| Compound | Functional | Hirshfeld charge on the Ti in the product [e] | Hirshfeld charge on the Si in the product [e] |
|---|---|---|---|
| gas-phase insertion reaction of SiF2 with Ti(CH3)Cl3 giving Ti(SiF2CH3)Cl3 | ωB97X-D3(BJ) | 0.35 | 0.39 |